Calculated properties

r2SCAN meta-GGA predicts that Ba2AgO2F [R-3m] has a distance to the next valence band of 0.01 eV. r2SCAN meta-GGA gives MgGeTeO6 [P-31c] a distance to the next valence band of 0.00 eV. r²SCAN+rVV10 gives W3Te4Se2 [P-6m2, No. 187] a distance to the next valence band of 0.04 eV. r²SCAN+rVV10 gives Sr3TeS2 [P-3m1, No. 164] a distance to the next valence band of 0.00 eV. r2SCAN meta-GGA predicts that Ba(NH3)(BH4)2 [Pnma, No. 62] has a distance to the next valence band of 0.00 eV. r2SCAN meta-GGA predicts that Mg2PtO4 [Imma, No. 74] has a distance to the next valence band of 0.46 eV. r²SCAN+rVV10 gives Mo3Te4Se2 [P-6m2, No. 187] a distance to the next valence band of 0.03 eV. r²SCAN+rVV10 predicts that Rb2K3InBr6 [C2/m, No. 12] has a distance to the next valence band of 1.26 eV. r²SCAN+rVV10 gives Cs2Po [Fm-3m, No. 225] a distance to the next valence band of 0.00 eV. r2SCAN meta-GGA gives M'-YTaO4 a distance to the next valence band of 0.09 eV. r²SCAN+rVV10 gives Cs2BeTe2 [Ibam, No. 72] a distance to the next valence band of 0.09 eV. r²SCAN+rVV10 gives C15H15ClN4O4 [P-1, No. 2] a distance to the next valence band of 0.00 eV. r2SCAN meta-GGA gives Ra3HgGe2O8 [P-3m1, No. 164] a distance to the next valence band of 0.00 eV. r²SCAN+rVV10 gives Cs2Mg2Te2Se [C2/m] a distance to the next valence band of 0.07 eV. r²SCAN+rVV10 gives SrPtBr4 [I-4m2] a distance to the next valence band of 0.00 eV. r²SCAN+rVV10 gives BaMgHgCl6 [P312, No. 149] a distance to the next valence band of 0.00 eV. r²SCAN+rVV10 predicts that C8H2Ag5N5O9 [P-1] has a distance to the next valence band of 0.01 eV. r2SCAN meta-GGA gives β-NaSn a distance to the next valence band of 0.00 eV. r2SCAN meta-GGA predicts that SbBO4 [I41/amd, No. 141] has a distance to the next valence band of 0.36 eV. r²SCAN+rVV10 predicts that AgIn5Te8 [C2, No. 5] has a distance to the next valence band of 0.02 eV. r2SCAN meta-GGA gives Na3PbF7 [Cm, No. 8] a distance to the next valence band of 0.05 eV. r2SCAN meta-GGA predicts that Li2AlRhO4 [C2/m, No. 12] has a distance to the next valence band of 0.46 eV. r²SCAN+rVV10 gives C12H12N6O4 [P-1, No. 2] a distance to the next valence band of 0.02 eV. r2SCAN meta-GGA gives PrErS3 [P21/m] a distance to the next valence band of 0.06 eV. r²SCAN+rVV10 predicts that Pb4MgSe5 [R-3m, No. 166] has a distance to the next valence band of 0.79 eV. r²SCAN+rVV10 predicts that AgHg2AlSe4 [I-42m, No. 121] has a distance to the next valence band of 0.00 eV. r²SCAN+rVV10 predicts that BaSe2 [Cm, No. 8] has a distance to the next valence band of 0.21 eV. r2SCAN meta-GGA predicts that RbAlW2O8 [P-3m1, No. 164] has a distance to the next valence band of 0.02 eV. r2SCAN meta-GGA predicts that Li3ReH8 [Cm, No. 8] has a distance to the next valence band of 2.59 eV. r²SCAN+rVV10 predicts that CaY2Se4 [Imma, No. 74] has a distance to the next valence band of 0.02 eV. r²SCAN+rVV10 predicts that K2NdPmS4 [P2/m, No. 10] has a distance to the next valence band of 0.00 eV. r2SCAN meta-GGA predicts that sperrylite (PtAs2) has a distance to the next valence band of 0.53 eV.